Calculated properties

Within r²SCAN on HSE06 geometries, the B_{C}–Mg_{Si} complex in 4H-SiC (P6_3mc) (4H polytype, charge -2, spin 1/2, on the quasi-cubic site of C and the quasi-cubic site of Si, about C3v symmetry, nucleus: C with 3 Si at 1.81 to 1.82 Å and 1 Mg at 2.07 Å, 3.43 Å from the atom with the most spin, mean of 3 alike) is found to have a Voronoi atomic spin population ρ of 0.025 electrons.
Ru on Ti's site in rutile TiO2 (P42/mnm) (net spin 2 μB at charge +2 and 3 μB at charge +1) was studied in HSE06 (remark: depends on the cell's size; such energies were too low in their lab check), where its E_em for electron capture at q = +2 (vertical, if radiative) equals 1.95 eV.
Within r²SCAN+rVV10, the reaction (O)2Si(SiCl3)Cl* + H2O → (O)2Si(SiCl3)(OH)* + HCl (co-reactant's ligand exchange; following O-H* + Si2Cl6 → O-Si(SiCl3)Cl2* + HCl and then O-H* + O-Si(SiCl3)Cl2* → (O)2Si(SiCl3)Cl* + HCl; the grafted Si is bonded to two O of the surface; SiCl3 = trichlorosilyl) on OH-terminated amorphous SiO2 (4.1 OH nm⁻²) (cell area 1.45 nm²) (remark: one patch of a glass that a learned potential made; so low a frequency is only rough) is found to have an imaginary wavenumber of the transition state (lower limit) of 79 1/cm.
Within ωB97M-V/C-PCM//B3LYP-D4, the HF2⁻-mediated breaking of the Si–H bond of SiH(NH2)2–H in water (cluster model for H-rich nitride or polysilazane) (extra explicit H2O: 3, etchant: 1 M, path: second alternative to the lowest found, mechanism: associative) (remark: this method missed its lab check) is found to have a Gibbs free energy barrier at 25 °C (largest rise from the reactants or any preceding minimum) of 103.4 kJ mol⁻¹.
rocksalt-structured GaN with 4.17% of its cation sites taken by Li and 8.33% by Si (zero stress, one Ga42Si4Li2N48 special quasirandom structure (SQS)) was studied in HSE06 on r²SCAN+rVV10 geometries (remark: the same calculation in r2SCAN+rVV10 missed its lab check), where its ΔE relative to wurtzite equals 877.2 meV per formula unit.
the reaction Ir(acac)* → Ir(CH3C(O)CHC(CH2)O)* + H* on Ir(100) (acac: acetylacetonate) was studied in rev-vdW-DF2 (remark: this method puts whole depositions too far uphill), where its Δ_rE for separately adsorbed species equals -0.50 eV.
Within r²SCAN+rVV10, the etch step Cl(g) → Cl (on its neighbour Si), with the surface's Si-Si parted (the first reaction of Cl• near the Si-Si back bond of (*Si)2(*SiH)SiCl) on Si(100) 2×1 with both atoms of every dimer bearing one H (1.18 nm² supercell) (remark: its electronic state is in doubt; the etchant has already bound at the start; the saddle may be that of another motion) is found to have a r(Si-Cl) at the TS, bond formed of 2.59 Å and a lower bound on the imaginary-mode wavenumber of the transition state of 154 1/cm.
Within r²SCAN with a full core hole, an O atom (neighbours Ga at 1.86 Å (which has 4 O), Zn at 2.00 Å (3 O), Zn at 2.06 Å (4 O), In at 2.32 Å (6 O)) in amorphous InGaZnO4 of low density (4.75 g/cm³) (defect-free, quenched sample 8, 1 eV broadening, energy scale calibrated to ZnO's measured peak) (remark: not checked against measurements; a learned potential made the glass) is found to have an O K-edge absorption cross section at the 1st of 2 peaks of 0.86 Mb and a σ_peak (O K-edge, 2nd of 2 peaks) of 1.23 Mb.
the reaction Ni(tmeda)Cl2* + AlCl3* → Ni(tmeda)Cl* + AlCl4* on Al-terminated NiAl(100) (tmeda: tetramethylethylenediamine) was studied in harmonic transition-state theory on rev-vdW-DF2 (remark: this method missed its lab check on barriers), where its log10 of the forward rate constant in s⁻¹ at 200 °C, per site at unit coverages equals 10.0, its log10 of the forward rate constant in s⁻¹ at 300 °C, per site at unit coverages equals 10.4, its log10 of the forward rate constant in s⁻¹ at 400 °C, per site at unit coverages equals 10.7 and its base-10 logarithm of the per-site reverse rate constant in s⁻¹ at 300 °C and unit coverages equals 11.4.
the Si-O bond-breaking step in wet etching of low-k SiCOH (modeled by the Si(CH3)2(OH)-OSi(OH)3 cluster) by aqueous HF2⁻ (associative attack at 1 molar etchant, with 3 more water molecules included explicitly) was studied in B3LYP-D4/C-PCM (remark: this method missed its lab check; a lower path may exist; rough, as its top isn't a saddle), where its Gibbs free energy increase at 25 °C between the two points that define the ωB97M-V barrier equals 79.7 kJ mol⁻¹.
Sc_{Ce} in ceria (CeO2) (spin-polarized, total moment 2 μB at charge state +1 and 1 μB at charge state 0) was studied in r2SCAN (remark: the same atoms are lower as another defect; such energies were too low in their lab check), where its E_em for electron capture at q = +1 (vertical, if radiative) equals 1.08 eV and its vertical optical transition energy for hole ionization at q = +1 equals 1.15 eV.
Within harmonic transition-state theory on optB88-vdW//rev-vdW-DF2, CH3Cl* dissociation to CH3* + Cl* on the RuAl(110) surface exposing both Al and Ru (remark: the same calculation in rev-vdW-DF2 missed its lab check on barriers) is found to have a log10 k_fwd (s⁻¹) at 200 °C of 6.7, a log10 k_fwd (s⁻¹) at 300 °C of 8.0, a log10 k_fwd (s⁻¹) at 400 °C of 8.9, a base-10 logarithm of the per-site reverse rate constant in s⁻¹ at 300 °C and unit coverages of -2.5 and a base-10 logarithm of the reactive sticking coefficient at 300 °C of -1.4.
Within r2SCAN, the V_{O}–V_{O} complex in HfZrO4 (Pc) (on the O site with 2 Hf + 1 Zr neighbours at a mean 2.11 Å and the O site with 2 Hf + 2 Zr neighbours at a mean 2.19 Å, net spin 1 μB at charge +3 and 0 μB at charge +2, metastable configuration at charge +3) (remark: one charge is never the lowest (negative U); the pair isn't bound at some charges; such values missed their lab check) is found to have an emission FWHM at 0 K for electron capture in charge state +3 of 0.46 eV.
Within r²SCAN on r²SCAN+rVV10 geometries, an O atom (bonded to 4 Cu of the surface) of reacted N2O (split into N2 (on Cu) and O (on Cu)) on bare Cu(100) slab (surface coverage 0.99 nm⁻²) (remark: other products may be lower) is found to have an O Bader charge (ground state) of -1.06 e, a Bader charge on O in the core-hole state, including the charge of the hole of -0.76 e and an adsorbate Bader electron gain in the core-hole state (overstates charge transfer) of 0.71.
Within binary-encounter-Bethe (BEB) theory on Hartree-Fock orbitals with an ωB97M-V threshold, gaseous SnCl4(NHMe2) (name: tetrachloro(dimethylamine)tin) (remark: this method missed its lab check) is found to have a total electron-impact ionization cross section at the peak of 22.9 Å².
Within PBE0-D3(BJ) on r²SCAN+rVV10 geometries, the reaction Na-O + NH3 → Na-NH2 + H-O of one molecule with one Na-O bond in Na2Si2O5 in the amorphous state (single Na–O bond (2.2 Å) chosen for low TS and product energies, attacked Na with 3 O neighbours, leaving O with 1 Si and 2 Na neighbours at angles of 87° and 145° to the bond) (remark: a learned potential made the glass) is found to have a computed gamma-point energy gap of the simulation cell before exposure to the molecule of 5.85 eV, a computed Γ-point electronic gap of the cell in the initial state (molecule in place, not yet reacted) of 5.87 eV, a computed E_LUMO − E_HOMO at Γ for the TS cell of 4.60 eV and a computed product-state energy gap of the cell at the Gamma point of 4.58 eV.
Within r²SCAN on HSE06 geometries, P_{Ga} in 3C-GaP (charge -1, spin 1/2, about C3v symmetry, nucleus: P with 3 Ga at 2.32 Å, 3.2 Å from the atom with the most spin) is found to have a Voronoi atomic spin population ρ of 0.026 electrons.
Within HSE06, Cd_{Ge} in diamond-cubic Ge (at the measured lattice, charge -1, spin 1/2, about Cs symmetry, nucleus: Ge with 3 Ge at 2.41 to 2.45 Å and 1 Cd at 2.52 Å, 4.12 Å from the atom with the most spin, mean of 2 alike) (remark: probably depends on the cell's size; sensitive to the k-mesh; the isotropic part lacks core polarization) is found to have a ⁷³Ge hyperfine principal value A_1 (ordered by increasing magnitude) of -3.06 MHz, an intermediate-magnitude principal value of the ⁷³Ge hyperfine tensor of -3.38 MHz and a ⁷³Ge principal hyperfine coupling constant (largest in magnitude) of -10.5 MHz.
The band of the C-H stretch of CH3 bonded to three Mo (one mode per cell) at the reacting site after the step OMe* → O* + CH3* (earlier: OMe is adsorbed alone) on bare molybdenum (110) substrate (1.1 nm² surface cell) was studied in r²SCAN+rVV10 (remark: such values missed their lab check in r2SCAN+rVV10; the product may have lower forms), where its ν̃_harm equals 3033 1/cm, its anharmonic frequency (Morse estimate) equals 2901 1/cm and its harmonic band position after H → D exchange equals 2228 1/cm.
Within HSE06, substitutional vanadium on the Li site in ferroelectric LiNbO3 (R3c) (remark: a further charge may be stable; this method missed its lab check) is found to have a highest stable charge q of 4 e and a lower end of the stable charge-state range of -2 e.
Within binary-encounter-Bethe (BEB) theory on G0W0 levels//ωB97X-D3(BJ), gaseous GaMe2Et (name: ethyldimethylgallium) (remark: this method missed its lab check) is found to have a total electron-impact ionization cross section at the peak of 16.1 Å².
The Hf_{In}–Zn_{In} complex in c-In2O3 (charge state 0, In site with 6 O neighbours at 2.13–2.23 Å and In site with 6 O neighbours at 2.18 Å) was studied in r2SCAN (remark: such values missed their lab check), where its initial-state O 1s BE shift vs. pristine bulk (one atom, 3.5 Å from defect center) equals -0.33 eV, its initial-state O 1s BE shift vs. pristine bulk (one atom, 3.6 Å from defect center) equals -0.33 eV and its initial-state O 1s BE shift vs. pristine bulk (one atom, 3.7 Å from defect center) equals 0.05 eV.
An ordered monolayer of the phosphonic acid C11H26NO3P (R-PO(OH)2 → RPO3H* + ½ H2, R = 11-aminoundecyl) on adsorbate-free Ni(111) surface (4.81 molecules/nm², 1 per cell) was studied in rev-vdW-DF2 (remark: not checked against measurements; uncertain by about 0.2 μB), where its spin moment of the ferromagnetic slab after coating minus that before equals 0.2 μB per molecule.
Diffusion of interstitial O in W2C (P-31m) (at the highest-energy saddle point for 3D diffusion, O coordinated by 4 W and 3 C) was studied in r2SCAN (remark: rough, from a coarse k-mesh), where its defect relaxation volume equals 8.8 Å^3.
Within r²SCAN+rVV10, a shorted metal-ferroelectric-metal structure of Pca2_1 Hf0.5Zr0.5O2(001) with Ti-terminated TiN(111) as top and bottom electrodes (8 cation planes thick, ordered alloy, rock-salt TiN strained to fit the film, abrupt single-domain model, polarization counted from cubic fluorite, with 1/2 O removed and 1/2 F added for each outermost cation at its top interface, polarized toward the top interface, at the interface that the polarization points toward) (remark: not checked against measurements; the film reconstructed here) is found to have an areal density of Hf(film)–Ti(electrode) contacts of 12.6 per nm², a shortest Hf(film)–Ti(electrode) distance of 2.89 Å, an average length of interfacial contacts between Hf atoms of the film and Ti atoms of the electrode of 3.20 Å, an areal density of Zr(film)–Ti(electrode) contacts of 13.9 per nm², a shortest Zr(film)–Ti(electrode) distance of 2.96 Å and an average length of interfacial contacts between Zr atoms of the film and Ti atoms of the electrode of 3.33 Å.
Within HSE06, V_O defect in the interface region of a-La2O3 on a-HfO2 (z = 2.2 Å into a-HfO2 (z = 0 at interface 2), bonding neighbors: 4 Hf) (remark: one site in one model; the defect moves or rebonds away from this site; not converged with the cell's size; a lower structure may be missing; this method missed its lab check; includes rebonding) is found to have a 1D configuration coordinate offset ΔQ, charge states +2/0 of 23.7 amu^½ Å.
the gas-phase dissociative ionization e⁻ + MnCp(CO)2(NCMe) → Mn(CO)2(NCMe)⁺ (rearranged) + Cp + 2 e⁻ (NCMe: acetonitrile) was studied in B2GP-PLYP-D3(BJ)//ωB97X-D3(BJ) (remark: not checked against measurements; the double hybrid and the other functionals disagree; spin-contaminated), where its thermodynamic threshold energy at 0 K equals 10.66 eV.
gaseous SiCl2(CO) (name: carbonyldichlorosilicon) was studied in binary-encounter-Bethe (BEB) theory on G0W0 levels//ωB97X-D3(BJ) (remark: not checked against measurements), where its total EI cross section (70 eV) equals 13.1 Å², its total EI cross section (100 eV) equals 12.6 Å², its total EI cross section (200 eV) equals 9.75 Å², its total EI cross section (500 eV) equals 5.62 Å² and its total EI cross section (1000 eV) equals 3.38 Å².
Within r²SCAN+rVV10//rev-vdW-DF2, the elementary step AlH(CH3)2* → Al(CH3)2* + H* on RhAl(110) (Al/Rh termination, CH3 precoverage 7.9 nm⁻²) (supercell area of 1.01 nm²) (remark: the same calculation in rev-vdW-DF2 missed its lab check on clean surfaces' barriers; the surface itself rearranges; the layer rearranges into a higher form than its reference, and a lower one may exist) is found to have a transition-state energy relative to the adsorbed reactant of 0.03 eV and an activation energy of the reverse reaction from the separately adsorbed products of 0.93 eV.
Within HSE06, Ni on Y's site in cubic Y2O3 (Ia-3) (on the Y site with 6 O neighbours at a mean 2.28 Å, net spin 1 μB at charge -2 and 0 μB at charge -3, in a metastable form at charge -2) (remark: it has rearranged away from the named sites) is found to have a mass-weighted lattice relaxation ΔQ between the -2 and -3 charge states of 3.81 amu^½ Å and a largest atomic displacement between the -2 and -3 charge states of 0.44 Å.
Within r2SCAN, an excess Ni atom dissolved in fluorosilicate glass (SiOF) at 7% F (charge state 0, averaged over the lowest-energy site in each cell) (remark: not checked against measurements; the glass is a bond-switching model) is found to have a dissolution energy relative to bulk Ni of 3.45 eV and an incorporation energy relative to an isolated Ni atom of -1.14 eV.
aqueous hydrolysis of the B-N bond in the boron nitride cluster model B(OH)2-NHBH2 (3 additional explicit water molecules, pure water, associative mechanism) was studied in ωB97M-V/SMD//B3LYP-D4 (remark: this method missed its lab check), where its relative Gibbs energy of the pre-reactive complex (25 °C, separated reactants as zero) equals 14.8 kJ mol⁻¹, its ΔG(TS2, 3 H transfers) vs. separated reactants at 25 °C equals 101.2 kJ mol⁻¹ and its relative Gibbs energy of the adduct INT2 (25 °C, separated reactants as zero) equals 65.9 kJ mol⁻¹.